Calculated properties

Pd₂SeS₃ (No. 7), 2D sheet, 1 layer | DFT-LDA | conduction band minimum below the vacuum level 4.78 eV
ZnHg5Te6 (P31m) | MACE-MPA-0+D3(BJ) (machine-learned potential) | bulk elastic modulus 40 GPa
Mg₂Al₂Se₃Te₂ (No. 164) | DFT-LDA | calculated largest gap near EF 1.652 eV | calculated HOMO-LUMO gap 1.652 eV
Ti4InC2P (P-6m2), (11-20) surface, 6.2 Å film | r2SCAN+SOC | work function φ 3.75 eV
Y₂CBrCl (No. 1) | r2SCAN+D3(BJ) (remark: doubtful) | electron band mass 0.56 m₀
Ta₂Ni₅ (No. 15) | r2SCAN+rVV10 | N(E) within ~0.4 eV of EF 0.800 states/eV per atom
(110)-oriented InGaAlSb₃ surface (No. 38), 8.2 Å film | HSE06 hybrid DFT (remark: doubtful: the cells may differ in a second way, such as a distortion that only some of them made, so their differences needn't come from the stated change) | N(E) within ~0.2 eV of EF 0.231 states/eV per atom
Cr₆RuPd (No. 200) | PET-OMat-S (machine-learned potential) | E_f 0.16 eV/atom
(010)-oriented Y₄RhNi surface (No. 15), 13.1 Å film | DFT (PBEsol) | work function φ 2.98 eV
Fe2Pd8Pt (C2/m) | r2SCAN meta-GGA | mean separation ⟨d⟩ between iron and its 12 closest neighbors 2.712 angstrom
(110)-oriented K₃Sb₂ surface (No. 15), 12.9 Å film | DFT (PBEsol) | surface energy σ 0.22 J/m^2
Ba8Ag2AsP (C2/m) | HSE06 hybrid DFT (remark: doubtful: it includes the strain energy of another functional's geometry) | mixing energy relative to Ba₄AgP and Ba₄AgAs in the P2/m structure 0.196 meV per atom
La₄Pt₆ZnHgSn₈ (No. 121) | r2SCAN meta-GGA | E_f -0.88 eV/atom
Li₂SeI₆ (No. 148), 2D sheet, 2 layers | PBEsol+D3(BJ) | conduction band minimum below the vacuum level 4.47 eV
IGZO (No. 160), Fe dopant on a Ga site (Fe_Ga), 1 in 7 | r2SCAN-L (remark: doubtful: it includes the strain energy of another functional's geometry) | energy of substitution 2.21 eV
(100)-oriented TaIr₂Ga surface (No. 139), 8.0 Å film | DFT-LDA | work function φ 5.12 eV
La₄InCl₅ (No. 2) | r2SCAN meta-GGA | N(E) within ~0.4 eV of EF 0.509 states/eV per atom
CoNi₂B (No. 63) | HSE06 hybrid DFT | N(E) within ~0.2 eV of EF 0.257 states/eV per atom | spin polarization near the Fermi level -13.59 % | largest atomic spin magnetic moment 2.048 Bohr magnetons
Ti4In2C (I41/amd), (001) surface, 19.1 Å film | r2SCAN+rVV10 | N(E) within ~0.2 eV of EF 0.918 states/eV per atom
Sr₄SbP₂ (No. 122), In dopant on a Sb site (In_Sb), 1 in 4 | optB88-vdW | N(E) within ~0.4 eV of EF 0.384 states/eV per atom
SrPtZn (No. 62) | HSE06 hybrid DFT | calculated Eg 0.00 eV
(101)-oriented Mg₄Pd₅Au surface (No. 123), 12.6 Å film | HSE06 hybrid DFT (remark: doubtful: it includes the strain energy of another functional's geometry) | surface energy σ 1.38 J/m^2
Co2Pt3Cu (P4/mmm), (110) surface, 7.6 Å film | SevenNet-l3i5 (machine-learned potential) | surface energy σ 2.00 J/m^2
CdZn₃STe₃ (No. 38) | r2SCAN meta-GGA | hole effective mass (harmonic mean over directions) 0.258 m₀
YNpH₄ (No. 123) | vdW-DF2 | magnetic moment 0.70 μB per atom
TiV2NiSi2 (R-3m), (11-20) surface, 7.4 Å film | DFT (PBEsol) | work function φ 4.09 eV
La₄InGa₂ (No. 166) | r2SCAN meta-GGA | lattice parameter a 5.334 angstrom | lattice parameter c 25.98 angstrom
lanthanum zirconate pyrochlore, As dopant on an O site (As_O) (next to 4 La), 1 in 28 | r2SCAN meta-GGA | total magnetic moment per cell 1 Bohr magnetons | largest atomic spin magnetic moment 0.480 Bohr magnetons
Sc₄CNSe₂ (No. 10) | HSE06 hybrid DFT | N(E) within ~0.4 eV of EF 0.237 states/eV per atom
CrZrCN (No. 160) | PBEsol+DMFT (remark: not the ground state) | largest local d moment surviving at long times in the paramagnet 2.603 Bohr magnetons | highest instantaneous on-site magnetic moment of the d electrons 2.959 Bohr magnetons
(101)-oriented BaFe₂Se₄ surface (No. 87), 8.6 Å film | TASK (remark: not the ground state; doubtful) | ionisation energy 4.84 eV
MgScGa (No. 157), Si dopant on a Ga site (Si_Ga) (next to 6 Mg and 3 Sc), 1 in 9 | r2SCAN+SOC | N(E) within ~0.4 eV of EF 0.490 states/eV per atom